Calculated properties

Formula  Space group  Case  Functional  Remark  Result
Sr2Cu3Ga4Ge  P-4m2, No. 115  substitutional Si on the Ga site (Si_Ga) (site 1 of 3), 6.25% Si  r²SCAN  -  density of states within about 0.4 eV of the Fermi energy 0.355 states/eV per atom
Hf4NbN5  I4/m, No. 87  neutral Hf vacancy (V_Hf), 30-atom cell, from the pure elements  WC  doubtful: it includes the strain energy of another functional's geometry  defect formation enthalpy ΔH_f 2.6 eV